{"compound": "orthorhombic PtZrSi", "space_group": "Pnma", "system": "(001) facet, 15.1 Å thick film", "method": "DFT (PBEsol)", "surface energy [J/m2]": 2.61}
{"compound": "monoclinic RhRu5", "space_group": "C2/m", "system": "(100) facet, 19.6 Å thick film", "method": "PET-OMat-S (machine-learned potential)", "surface energy [J/m2]": 2.51}
{"compound": "tetragonal Al4Ni", "space_group": "I4/m", "system": "(110) facet, 17.3 Å thick film", "method": "MEAM (force field)", "surface energy [J/m2]": 1.26}
{"compound": "L11 PtCu", "space_group": "R-3m", "system": "(10-10) surface, 4.7 Å film", "method": "PET-MAD-S 1.6 (machine-learned potential)", "surface energy [J/m2]": 2.09}
{"compound": "orthorhombic Si2CGe", "space_group": "Pmn21", "system": "(100) facet, 5.2 Å thick film", "method": "DFT (PBEsol)", "remark": "doubtful: it includes the strain energy of another functional's geometry", "surface energy [J/m2]": 1.45}
{"compound": "trigonal Al3AuCo", "space_group": "P3m1", "system": "(11-20) facet, 8.2 Å thick film", "method": "PET-OMat-S (machine-learned potential)", "surface energy [J/m2]": 1.31}
{"compound": "trigonal AlInPSb", "space_group": "P3m1", "system": "(11-20) facet, 4.3 Å thick film", "method": "DFT (PBE)", "surface energy [J/m2]": 0.26}
{"compound": "hexagonal PbCd", "space_group": "P-6m2", "system": "(11-20) facet, 6.8 Å thick film", "method": "WC", "remark": "doubtful: it includes the strain energy of another functional's geometry", "surface energy [J/m2]": 0.32}
{"compound": "η-AuSn4", "space_group": "Ccce", "system": "(001) surface, 13.0 Å film", "method": "RPBE", "remark": "doubtful: it includes the strain energy of another functional's geometry", "surface energy [J/m2]": 0.32}
{"compound": "wurtzite CdS", "space_group": "P63mc", "system": "(11-20) surface, 8.4 Å film", "method": "DFT (PBEsol)", "remark": "doubtful: it includes the strain energy of another functional's geometry", "surface energy [J/m2]": 0.37}
{"compound": "rhombohedral Sr2Cl2BrI", "space_group": "R3m", "system": "(11-20) facet, 4.8 Å thick film", "method": "PET-MAD-S 1.6 (machine-learned potential)", "surface energy [J/m2]": 0.24}
{"compound": "In", "space_group": "Im-3m", "system": "(001) surface, 9.5 Å film", "experiment": "In (I4/mmm): mean surface energy 0.63 J/m² (generally measured just below the melting point)", "method": "DFT (PBE)", "surface energy [J/m2]": 0.36}
{"compound": "TiTa2Si6", "space_group": "C222", "system": "(001) surface, 13.2 Å film", "method": "WC", "remark": "doubtful: it includes the strain energy of another functional's geometry", "surface energy [J/m2]": 2.68}
{"compound": "monoclinic Zn2CdMgTe4", "space_group": "Cm", "system": "(010) facet, 4.5 Å thick film", "method": "DFT (PBE)", "surface energy [J/m2]": 0.19}
{"compound": "monoclinic CoRh", "space_group": "C2/m", "system": "(001) facet, 7.9 Å thick film", "method": "DFT (r2SCAN)", "remark": "doubtful: it includes the strain energy of another functional's geometry", "surface energy [J/m2]": 2.33}
{"compound": "orthorhombic AlInN2", "space_group": "Pmn21", "system": "(010) facet, 11.8 Å thick film", "method": "SevenNet-0 (machine-learned potential)", "surface energy [J/m2]": 2.71}
{"compound": "hcp elemental ruthenium", "space_group": "P63/mmc", "system": "(0001) facet, 10.6 Å thick film", "method": "PET-OMAD-S (machine-learned potential)", "surface energy [J/m2]": 2.77}
{"compound": "orthorhombic Pd2Ir", "space_group": "Cmmm", "system": "(010) facet, 17.4 Å thick film", "method": "DFT (PBEsol)", "surface energy [J/m2]": 2.77}
{"compound": "tetragonal AlCoRhTi", "space_group": "P4mm", "system": "(110) facet, 8.5 Å thick film", "method": "DFT (PBE)", "remark": "doubtful: it includes the strain energy of another functional's geometry", "surface energy [J/m2]": 1.63}
{"compound": "monoclinic TiSiGe", "space_group": "P2/c", "system": "(001) facet, 6.3 Å thick film", "method": "revPBE", "remark": "doubtful: it includes the strain energy of another functional's geometry", "surface energy [J/m2]": 1.48}
{"compound": "monoclinic SnMgO2", "space_group": "P21/m", "system": "(010) facet, 7.0 Å thick film", "method": "AM05", "remark": "doubtful: it includes the strain energy of another functional's geometry", "surface energy [J/m2]": 0.78}
{"compound": "rock-salt silver monochloride", "space_group": "Fm-3m", "system": "(001) facet, 8.2 Å thick film", "method": "DFT (r2SCAN)", "remark": "doubtful: it includes the strain energy of another functional's geometry", "surface energy [J/m2]": 0.19}
{"compound": "orthorhombic PtRu3", "space_group": "Imm2", "system": "(100) facet, 4.1 Å thick film", "method": "DFT (r2SCAN)", "remark": "doubtful: it includes the strain energy of another functional's geometry", "surface energy [J/m2]": 2.83}
{"compound": "orthorhombic nickel monosilicide (NiSi)", "space_group": "Pmmn", "system": "(110) facet, 6.6 Å thick film", "method": "DFT (PBEsol)", "surface energy [J/m2]": 1.21}